CaLa3Ru in Pm-3m / r²SCAN / elastic constant C11 62.1 GPa / elastic constant C12 27.9 GPa / elastic constant C44 16.2 GPa
CsMnPO3F3 in P2_1 / r2SCAN+U / elastic constant C46 5.6 GPa
CrRh2Zn in Fm-3m / r²SCAN / elastic constant C11 268 GPa / elastic constant C12 166 GPa / elastic constant C44 129 GPa
Pd5AgAs2 in Immm / r²SCAN / elastic constant C11 142 GPa / elastic constant C12 115 GPa / elastic constant C13 116 GPa / elastic constant C22 149 GPa / elastic constant C23 130 GPa / elastic constant C33 192 GPa
HoMoO4F in P21/c / r²SCAN / elastic constant C46 4.7 GPa
CaYAg2Ga4 in Amm2 / r²SCAN / elastic constant C44 31.6 GPa / elastic constant C55 52.7 GPa / elastic constant C66 60.3 GPa
Er(ClO4)3·H2O in P-1 / r²SCAN / elastic constant C44 20.4 GPa / elastic constant C55 16.2 GPa / elastic constant C66 13.6 GPa / elastic constant C14 -0.9 GPa / elastic constant C15 1.2 GPa / elastic constant C16 -1.7 GPa
CuSbSe3 in Cmc2_1 / r2SCAN+rVV10 (remark: elastically unstable) / elastic constant C11 56.5 GPa / elastic constant C12 30.6 GPa / elastic constant C13 46.5 GPa / elastic constant C22 49.7 GPa / elastic constant C23 14.9 GPa / elastic constant C33 87.5 GPa
Zr6MoZn5 in Cmmm / r²SCAN / elastic constant C44 64.3 GPa / elastic constant C55 62.2 GPa / elastic constant C66 25.8 GPa
chromium arsenate in I4_1md / r2SCAN+U / elastic constant C11 477 GPa / elastic constant C12 -1.0 GPa / elastic constant C13 137 GPa / elastic constant C33 558 GPa / elastic constant C44 142 GPa / elastic constant C66 36.6 GPa
Mg2Ga8Al in P4/mmm / r²SCAN / elastic constant C11 95.5 GPa / elastic constant C12 32.5 GPa / elastic constant C13 49.1 GPa / elastic constant C33 82.9 GPa / elastic constant C44 10.2 GPa / elastic constant C66 17.5 GPa
Ge2SbO6 in C2/c / r²SCAN / elastic constant C44 11.9 GPa / elastic constant C55 32.3 GPa / elastic constant C66 51.5 GPa / elastic constant C15 2.2 GPa / elastic constant C25 4.6 GPa / elastic constant C35 6.5 GPa
Sr3Au2Sn3 in Cmcm / r²SCAN / elastic constant C44 26.0 GPa / elastic constant C55 36.8 GPa / elastic constant C66 29.4 GPa
Ba3AlN3 in P21/c / r²SCAN / elastic constant C46 1.9 GPa
PrHg in Pm-3m / r²SCAN / elastic constant C11 78.4 GPa / elastic constant C12 51.9 GPa / elastic constant C44 22.9 GPa
Y4PdPt5 in C2/m / r²SCAN / elastic constant C11 158 GPa / elastic constant C12 111 GPa / elastic constant C13 80.1 GPa / elastic constant C22 185 GPa / elastic constant C23 112 GPa / elastic constant C33 208 GPa